DFT results

* (100) CuAsTe surface (Pnma, No. 62): RPBE (remark: relaxed again to a volume 9% larger than its try's) adsorption energy of O by RPBE 1.53 eV, adsorption energy of CO by RPBE -0.49 eV, adsorption energy of O less that of CO by RPBE 2.02 eV
* (010) CdMg2Te3 surface (Cc, No. 9): RPBE adsorption energy of H by RPBE 1.67 eV
* CrB-type TaB: RPBE adsorption energy of H less that of CH3 by RPBE -0.80 eV
* Ti3SnO8 (P2): HSE06 calculated least direct gap 4.20 eV
* Sc6As5Te (C2/m), (10-1) surface: r²SCAN work function 3.9 eV
* PbSb2O6-type SrSb2O6 (P-31m, No. 162): HSE06 formation energy -1.9 eV/atom
* BiSc2Te (Pbcm, No. 57): r²SCAN+rVV10 bulk modulus 67 GPa
* Cu3O4BF (P2_1/c, No. 14): r²SCAN density 5.15 g/cm³, cohesive energy 4.75 eV/atom